Simulation summary

When an O atom (neighbours Ga at 1.84 Å (which has 4 O), Ga at 1.85 Å (4 O), Zn at 2.01 Å (4 O)) in amorphous In-Ga-Zn-O (In:Ga:Zn = 1:1:2) (melt-quench model no. 7, without defects, 1 eV smearing, energy calibration from the experimental ZnO peak position) is calculated with LAK with a full core hole on r2SCAN geometries (remark: not checked against measurements; a learned potential made the glass), the peak cross-section of the O K-edge absorption (1st of 4 peaks) is 1.10 Mb, the peak cross-section of the O K-edge absorption (2nd of 4 peaks) is 0.96 Mb, the peak cross-section of the O K-edge absorption (3rd of 4 peaks) is 0.41 Mb and the peak cross-section of the O K-edge absorption (4th of 4 peaks) is 0.41 Mb.
We ran ωB97M-V/SMD//B3LYP-D4 with no outer waters on [Ga(C₅H₇NO₄)(H₂O)₃]⁺(aq) (octahedral, singlet, ligand bound by 1 amine N and 2 carboxyl O; ligand, in any protonation state: L-glutamate) and found that its lowest Wiberg bond order from Ga to the ligand's carboxyl O is 0.45, its highest Wiberg bond order from Ga to the ligand's carboxyl O is 0.50, its Wiberg bond order from Ga to the ligand's amine N is 0.43, its lowest Wiberg bond order from Ga to water is 0.35 and its highest Wiberg bond order from Ga to water is 0.38.
We ran PBEsol (partly with r2SCAN force constants) + T-matrix on a Si(In) center in InN (charge state +1) (remark: not checked against measurements; the defect's scattering is probably a little low; a charged defect's resonance can depend on the cell's size; the host's gap nearly or wholly closes in this functional) and found that its lowest resonant phonon-scattering frequency (sharp or broad, from the scattering phase shifts) is 4.6 THz.
We ran HSE06 on a Sc(Ga)-V(Ga) pair in GaN (charge 0, spin 3/2, about Cs symmetry, nucleus: Sc with 4 N at 1.99 to 2.11 Å, part of the defect, 4.63 Å from the atom with the most spin) (remark: transition-metal guests' couplings missed their lab check) and found that its isotropic ⁴⁵Sc hyperfine coupling a is -0.21 MHz and its axial ⁴⁵Sc hyperfine coupling b (A∥ = a + 2b) is 0.78 MHz.
When a C atom (bonded to 3 H and N; one of 4 alike) of intact adsorbed Hf(NEtMe)4 on clean (110) surface of molybdenum (θ = 0.65 nm⁻²) is calculated with r2SCAN on r2SCAN+rVV10 geometries, the Bader charge of C (ground state) is 0.30 e, the Bader charge of C (with the core hole, counting its charge) is -0.80 e, the adsorbate's gain of Bader electrons with the core hole (which overstates the charge transfer) is 0.55 and the range of the initial-state C 1s shifts over the like atoms (highest less lowest) is 0.39 eV.
When an O atom (bonded to 3 In at 2.04 to 2.10 Å) in amorphous indium-gallium oxide (1:1 In:Ga) (defect-free, melt-quenched sample 7) is calculated with LAK on r2SCAN geometries (remark: such values missed their lab check; a learned potential made the glass), the quadrupole coupling C_Q of ¹⁷O is 4.56 MHz.
When a C atom (in C6H17HfN2O; bonded to 3 H and C; one of 2 alike) of the adsorbed product of the step O-Hf(NEtMe)3* + H2O → O-Hf(NEtMe)2(OH)* + HNEtMe (earlier: Hf(NEtMe)4 binds at O-H and loses NEtMe as HNEtMe) on amorphous Ta2O5 with 4.7 OH per nm² (coverage 0.79 per nm²) is calculated with r2SCAN ΔSCF on r2SCAN+rVV10 geometries (remark: not checked against measurements; one small patch, and a learned potential made the glass; the surface is metastable, as it has a lower form; the product may have lower forms), the core-level C 1s binding-energy shift (relative to C bonded to 3 H and C in gaseous Hf(NEtMe)4) is -0.77 eV, the initial-state part of the C 1s shift (relative to C bonded to 3 H and C in gaseous Hf(NEtMe)4) is -0.06 eV and the final-state (screening) part of the C 1s shift (relative to C bonded to 3 H and C in gaseous Hf(NEtMe)4) is -0.71 eV.
When a shorted capacitor of polar (Pca21) Hf0.5Zr0.5O2 (001) between Si-ended CoSi2(001) electrodes (8 cation planes thick, ordered alloy, fluorite-type CoSi2 strained to fit the film, abrupt single-domain model, polarization counted from cubic fluorite, with 1/2 N added for each outermost cation at its top interface, polarized away from the top interface) is calculated with PBEsol on r2SCAN+rVV10 geometries (remark: not checked against measurements; the electrode is strained by up to 5.1%), the out-of-plane electric field in the film (negative if it opposes the polarization) is 1.6 MV/cm.
We ran RPBE//rev-vdW-DF2 on Ru(acac)3(ads) → Ru(CH₃C(O)CHC(CH₂)O)(acac)2(ads) + H(ads) on Si-precovered Ru(0001) (15.7 Si/nm²) (1.59 nm² cell, acac: acetylacetonate) (remark: the search may have missed a lower arrangement of the layer; it binds differently on the clean surface; the clean surface's cell may differ in width) and found that its energy of the transition state less that on the clean surface, both relative to the gas is 0.26 eV.
We ran r2SCAN with half a core hole on an O atom (neighbours Ga at 1.81 Å (which has 4 O), Zn at 1.87 Å (3 O), Zn at 1.93 Å (4 O); 3.08 Å from the defect) at an O vacancy (charge +2; the missing O was bonded to 3 Ga; nearest metals Ga at 1.8 Å, Ga at 2.2 Å, Ga at 2.5 Å, Zn at 2.9 Å and Zn at 3.8 Å) in amorphous gallium-zinc oxide (1:1 Ga:Zn) (broadening = 1 eV, energy calibrated to expt. ZnO peak) (remark: such values missed their lab check; a learned potential made the glass; includes a lasting rearrangement of the glass) and found that its onset of the O K-edge absorption (where the cross-section reaches 0.25 Mb) is 532.40 eV, its centroid of the O K-edge absorption (over 528 to 548 eV) is 539.18 eV, its peak energy of the O K-edge absorption (1st of 4 peaks) is 535.8 eV, its peak energy of the O K-edge absorption (2nd of 4 peaks) is 539.4 eV, its peak energy of the O K-edge absorption (3rd of 4 peaks) is 542.7 eV and its peak energy of the O K-edge absorption (4th of 4 peaks) is 547.0 eV.
We ran ωB97M-V//ωB97X-D3(BJ) on the gas-phase ligand exchange SiH2(CH3)2 + BH3 → SiH3CH3 + BH2CH3 and found that its Eckart tunneling factor at the highest transition state (100 °C) is 1, its Eckart tunneling factor at the highest transition state (200 °C) is 1, its Eckart tunneling factor at the highest transition state (300 °C) is 1 and its Eckart tunneling factor at the highest transition state (400 °C) is 1.
We ran rev-vdW-DF2 on the reaction SiCH3* → CH3* + Si* on Al/Cu-terminated θ-CuAl2(101) and found that its C-Si distance in the transition state (breaking bond) is 2.39 Å, its magnitude of the transition state's imaginary frequency (rigid slab) is 248 cm-1, its net Bader charge on the adsorbate in the transition state is -1.53 e and its zero-point correction to the forward barrier is -0.04 eV.
When BN in P63mc (wurtzite structure, in tension along [0001], other stresses relaxed) is calculated with r2SCAN (remark: this method missed its lab check), the ideal tensile strength (first peak of the true stress) is 54.1 GPa and the ratio of the ideal strength to the Young's modulus is 0.051.
When an In atom (bonded to 5 O; 3.25 Å from the defect) at an O vacancy holding one H (charge -1; as H on metal; the missing O was bonded to 1 In and 2 Ga; nearest metals In at 1.7 Å, Ga at 1.9 Å, Ga at 2.4 Å, In at 3.2 Å and Ga at 3.4 Å) in amorphous indium-gallium oxide (2:1 In:Ga) is calculated with r2SCAN (remark: not checked against measurements; a learned potential made the glass; it may ionize in a larger cell; metals trap two of the electrons, and in HSE06 such forms are almost never as stable as charge +1; without the cell's charged background, about 0.2 eV higher per unit of positive charge; with the core hole its sign may differ), the initial-state In 1s binding-energy shift (relative to its element's mean in the defect-free film) is -0.12 eV and the initial-state In 1s binding-energy shift (relative to the same atom without the defect) is -0.05 eV.
We ran r2SCAN+rVV10//rev-vdW-DF2 on the reaction RuCp2* + H* → Ru(Cp)* + CpH* on Al/Ru-terminated RuAl(110) (remark: this method puts whole depositions too far uphill; the slab's lower magnetic state isn't used) and found that its reaction energy (each species adsorbed separately) is -1.57 eV.
When an N atom (in C4H12HfN2; bonded to 2 C and Hf, and to Zn of the surface) of the adsorbed product of the step Hf(NMe2)3* → Hf(NMe2)2* + NMe2* (earlier: Hf(NMe2)4 dissociates at its bond to NMe2) on bare amorphous InGaZnO4 (coverage 0.86 per nm²) is calculated with r2SCAN ΔSCF on r2SCAN+rVV10 geometries (remark: not checked against measurements; one small patch, and a learned potential made the glass; the product may have lower forms), the core-level N 1s binding-energy shift (relative to N bonded to 2 C and Hf in gaseous Hf(NMe2)4) is 1.07 eV, the initial-state part of the N 1s shift (relative to N bonded to 2 C and Hf in gaseous Hf(NMe2)4) is 2.05 eV and the final-state (screening) part of the N 1s shift (relative to N bonded to 2 C and Hf in gaseous Hf(NMe2)4) is -0.98 eV.
We ran HSE06 on a Hf atom (bonded to 6 O at 1.98 to 2.28 Å; 3.4 Å from the defect's centre; 3.6 Å into the amorphous HfO2 from the SiO2/HfO2 interface nearest the channel's lower face) at an O vacancy (charge +2; 4.8 Å into the amorphous HfO2 from the SiO2/HfO2 interface nearest the channel's upper face) in a stack of HfO₂/SiO₂ gate stack on Si(110) (remark: one small model of the interface; includes a wider rearrangement of the stack) and found that its intrinsic-atomic-orbital (IAO) charge of Hf (ground state) is 1.63 e.
We ran harmonic transition-state theory on r2SCAN+rVV10//rev-vdW-DF2 on the reaction Ni(tmeda)Cl2* → Ni(tmeda)Cl* + Cl* on Al/Ni-terminated NiAl(110) precovered with 21.9 Ni per nm² (1.64 nm² cell, tmeda: tetramethylethylenediamine) (remark: the same calculation in rev-vdW-DF2 missed its lab check on clean surfaces' barriers; may include the slab's own magnetism; may be too fast, as any rise to the separated fragments isn't counted; may be bound too weakly, as this method favours another spin; further bonds break past the saddle) and found that its log10 of the reaction probability per collision from the gas (300 °C) is 0.0.
When the band of the Si-H stretch of SiH bonded to three Rh (one mode per cell) at the reacting site before the step SiH3* → SiH2* + H* (earlier: SiH4 dissociates at its bond to H) on bare Rh(111) (1.0 nm² cell) is calculated with r2SCAN+rVV10 (remark: such values missed their lab check in r2SCAN+rVV10; two H had left the Si atom beforehand, which the equation doesn't show), the harmonic wavenumber is 2167 cm-1, the anharmonic wavenumber (Morse estimate) is 2086 cm-1 and the harmonic wavenumber with D in place of H is 1561 cm-1.
When an O atom (neighbours In at 2.03 Å (which has 6 O), In at 2.05 Å (6 O), In at 2.10 Å (6 O)) in amorphous In-Ga-Zn-O (In:Ga:Zn = 3:1:1) (defect-free, melt-quenched sample 8) is calculated with HSE06 ΔSCF on r2SCAN geometries (remark: not checked against measurements; a learned potential made the glass), the core-level O 1s binding-energy shift (relative to its element's mean in the defect-free film) is -0.61 eV.
When an O atom (bonded to 1 Ga and 2 Zn; 3.36 Å from the defect) at an O vacancy with one H 2.4 Å away (charge -1; as H on metal; the missing O was bonded to 4 Zn; the metals nearest to the vacant site are Zn at 1.6 Å, Zn at 1.6 Å, Zn at 1.8 Å, Zn at 2.3 Å and Zn at 3.2 Å) in amorphous gallium-zinc oxide (1:5 Ga:Zn) is calculated with r2SCAN (remark: such values missed their lab check; a learned potential made the glass; the structure isn't a minimum in HSE06; it may ionize in a larger cell; metals trap two of the electrons, and in HSE06 such forms are almost never as stable as charge +1), the quadrupole coupling C_Q of ¹⁷O is -4.18 MHz and the field-gradient asymmetry η is 0.89.
When a C atom (in C9H21O3Ti; bonded to H, O and 2 C; C-O 1.42 Å, C-C 1.52 Å) of the adsorbed product of the step Ti(OiPr)4 → Ti(OiPr)3* + OiPr* on clean wurtzite ZnO(101̄0) (θ = 0.75 nm⁻²) is calculated with r2SCAN ΔSCF on r2SCAN+rVV10 geometries (remark: its lab check passed, but had no case like this; the product may have lower forms), the core-level C 1s binding energy (from the vacuum level of the adsorbate-free surface, calibrated to one measured line) is 292.41 eV.
We ran CCSD(T)//ωB97X-D3(BJ) on the gas-phase dissociative ionization e⁻ + Nb(vinyl)F4 → Nb(vinyl)F3 + F⁺ + 2 e⁻ (remark: not checked against measurements) and found that its thermochemical threshold energy at 0 K is 22.69 eV.
We ran LAK on r2SCAN geometries on an O atom (bonded to 2 Ga and 2 Zn; 3.13 Å from the defect) at interstitial H (charge -1; as a hydroxyl; nearest metals Zn at 2.4 Å, Ga at 2.4 Å, In at 2.7 Å, Zn at 2.8 Å and Zn at 2.8 Å) in amorphous In-Ga-Zn oxide (In:Ga:Zn = 1:3:2) (remark: such values missed their lab check; a learned potential made the glass; metals trap two of the electrons, and in HSE06 such forms are almost never as stable as charge +1) and found that its quadrupole coupling C_Q of ¹⁷O is -3.02 MHz.
When an O atom (bonded to 4 Zn; 3.71 Å from the defect) at an O vacancy (charge +2; the missing O was bonded to 2 In and 2 Zn; nearest metals Zn at 2.0 Å, In at 2.4 Å, Zn at 2.6 Å, In at 2.9 Å and Zn at 3.3 Å) in amorphous indium-zinc oxide (1:5 In:Zn) is calculated with HSE06 on r2SCAN geometries (remark: such values missed their lab check; a learned potential made the glass), the quadrupole coupling C_Q of ¹⁷O is -2.38 MHz.
We ran transition-state theory on rev-vdW-DF2//r2SCAN+rVV10 on the reaction O-H* + InMe3 → O-InMe2* + CH4 (first ligand exchange) on hydroxylated monoclinic ZrO₂(1̄11) with 2.3 terminal OH, 2.3 bridging OH and 2.3 H₂O per nm² (cell cross-section 1.33 nm² parallel to the surface) (remark: r2SCAN+rVV10 missed its lab check on barriers; other bonds change too) and found that its log10 of the rate constant of crossing the barrier in s⁻¹ (from the adsorbed state, 100 °C) is 6.6, its log10 of the rate constant of crossing the barrier in s⁻¹ (from the adsorbed state, 200 °C) is 8.0, its log10 of the rate constant of crossing the barrier in s⁻¹ (from the adsorbed state, 300 °C) is 8.9 and its log10 of the rate constant of crossing the barrier in s⁻¹ (from the adsorbed state, 400 °C) is 9.5.
When interstitial Cl in amorphous In2O3 (at a site where it rests at charge -1 as a chloride ion, with Cl bonded to In at 2.46 Å, In at 2.93 Å, Fermi level at the conduction band minimum, against ½Cl2) is calculated with r2SCAN (remark: a learned potential made the glass; not checked against measurements; one site in one model; includes a lasting rearrangement of the glass), the formation energy (charge -1) is -0.21 eV.
When the reaction Cu(dmpe)* + 2 Cl* → Cu vacancy + CuCl2(dmpe)(g) (dmpe = 1,2-bis(dimethylphosphino)ethane) at a top Cu atom (originally bonded to 4 Cl) on CuCl2(001) (1.67 nm² cell) is calculated with r2SCAN+rVV10 (remark: not checked against measurements; a lower magnetic state may exist; a state may be metastable), the desorption energy of the etch product is 2.84 eV.
When the etch step (*O)2(*SiCl)SiCl + Cl(g) → (*O)(*SiCl)SiCl2 + *O• (Cl• breaking the Si-O back bond, from the Si side; O inserted in two of its back bonds) on Si(100)-(2×1) surface with every surface dimer terminated by one Cl per atom (simulation cell with a 1.18 nm² cross-section parallel to the surface) is calculated with r2SCAN+rVV10 (remark: this method missed its lab check on barriers; a lower path may exist; any barrier to the etchant's arrival is left out; its electronic state is in doubt; other bonds change too; semilocal DFT tends to lower or remove radicals' barriers; the saddle covers only a later part of the step; without the halogen atom's spin-orbit coupling), the transition-state energy (relative to the separated reactants) is -0.78 eV.
When the aqueous oxidation of the Si-Si bond of Si(SiH3)3-SiH3 (a cluster model of silicon) by H2O2 with F⁻ (3 further explicit waters, etchant at 1 mol/L, its parts already together, multistep oxidation) is calculated with ωB97M-V/SMD//B3LYP-D4 (remark: this method missed its lab check; the change with temperature is unreliable), the Gibbs energy barrier at 80 °C (largest rise from the reactants or any minimum reached first) is 94.7 kJ/mol and the log10 of the Eyring rate per bond in s⁻¹ (80 °C, 1 mol/L of preassociated etchant) is -1.1.
When interstitial H near the interface of SiO2 on the polar faces of Al0.25Ga0.75N (2.4 Å into the amorphous SiO2 from interface 1, the metal face, (0001), of Al0.25Ga0.75N against SiO2, bonded to 1 O at charge +1, bonded to 1 Al + 1 Si at charge -1, Fermi level at the VBM of Al0.25Ga0.75N, against H2 molecules) is calculated with HISS (remark: one site in one model; not checked against measurements), the formation energy (charge +1) is -3.17 eV.
When the aqueous oxidation of the Si-Si bond of SiH(NH2)2-SiH3 (a cluster model of silicon-rich nitride) by HO2⁻ (stepwise oxidation mechanism, 3 additional explicit waters, etchant concentration 1 mol/L) is calculated with ωB97M-V/SMD//B3LYP-D4 (remark: this method missed its lab check; probably overstates the barrier, as another protonated group would leave first), the gas-phase electronic part of the Gibbs energy barrier at 25 °C is -80.6 kJ/mol, the continuum solvation part of the Gibbs energy barrier at 25 °C is 115.6 kJ/mol, the zero-point part of the Gibbs energy barrier at 25 °C is -1.9 kJ/mol, the thermal enthalpy part of the Gibbs energy barrier at 25 °C is -4.0 kJ/mol and the entropic (-TΔS) part of the Gibbs energy barrier at 25 °C is 9.7 kJ/mol.